Within DFT-LDA, ordered Mg0.5Cd0.5Te (P3m1) ([1-100]–[0001] shear strain: +3%) is found to have a hole eff. mass (directional harmonic avg.) of 0.260 m_0, a strain-induced change in total energy of 1.041 meV/atom and a τ_shear of 0.339 GPa.
calcite-type indium(III) borate was studied in RPBE+U, where its hole eff. mass (directional harmonic avg.) equals 1.582 m_0.
Within DFT (PBEsol), ordered GaP0.5As0.5 (Cm) is found to have a hole eff. mass (directional harmonic avg.) of 0.171 m_0.
Within rev-vdW-DF2, MgSn2GeO4 (Cm) (at a pressure of 2 GPa) (remark: doubtful) is found to have a hole eff. mass (directional harmonic avg.) of 2.242 m_0.
CuGaPCl (I212121) (-0.5% biaxial strain in the (001) plane) was studied in DFT (PBE), where its hole eff. mass (directional harmonic avg.) equals 0.736 m_0, its strain-induced change in total energy equals 0.301 meV/atom and its average of the two in-plane principal stresses (tension taken as positive) equals -0.316 GPa.
Within TPSS, cubic SrZrO3 (Pm-3m) (+2% biaxial strain in the (111) plane) is found to have a hole eff. mass (directional harmonic avg.) of 1.311 m_0.
lithium metaarsenite (R-3m) was studied in DFT (PBE), where its hole eff. mass (directional harmonic avg.) equals 1.015 m_0, its VRH shear modulus G equals 45.12 GPa, its VRH-averaged elastic modulus E equals 117.1 GPa, its elastic constant C11 equals 206.3 GPa and its elastic constant C12 equals 75.17 GPa.
Within BLYP, SnHfSi2O8 (Imm2) is found to have a hole eff. mass (directional harmonic avg.) of 1.647 m_0.
Within DFT (PBEsol), the cadmium zinc molybdenum oxide CdZnMo2O8 (P2) ((100) biaxial strain, ε = -0.8%) (remark: doubtful) is found to have a hole eff. mass (directional harmonic avg.) of 1.066 m_0.
Within rSCAN, ordered In0.5Ga0.5S (Pmn21) is found to have a hole eff. mass (directional harmonic avg.) of 0.466 m_0.
Within DFT (PBE), TiSiC2 (P63mc) (-1.6% biaxial strain in the (11-20) plane) is found to have a hole eff. mass (directional harmonic avg.) of 1.521 m_0, a strain-induced change in total energy of 7.150 meV/atom and an average of the two in-plane principal stresses (tension taken as positive) of -5.982 GPa.
Within r2SCAN meta-GGA, antifluorite diberyllium carbide (uniaxial strain ε = -2.25% along [111]) is found to have a hole eff. mass (directional harmonic avg.) of 0.296 m_0, a strain-induced change in total energy of 5.385 meV/atom and a uniaxial stress (tension positive) of -11.73 GPa.
the tantalum vanadium oxide Ta3VO10 (Amm2) ((001) biaxial strain, ε = -0.8%) was studied in DFT (PBEsol) (remark: doubtful), where its hole eff. mass (directional harmonic avg.) equals 2.825 m_0.
Within rSCAN, beta-lithium orthophosphate (Pmn21) (+2.4% strain along [001], no Poisson relaxation) is found to have a hole eff. mass (directional harmonic avg.) of 3.419 m_0.
lead zirconate titanate 50/50 (P4/mmm) (fixed Ba2ZrTiO6 cell) was studied in r2SCAN meta-GGA, where its hole eff. mass (directional harmonic avg.) equals 0.499 m_0.
Within r2SCAN meta-GGA, Hf3ZrO8 (Cmmm) (at 15 GPa) (remark: doubtful) is found to have a hole eff. mass (directional harmonic avg.) of 0.700 m_0.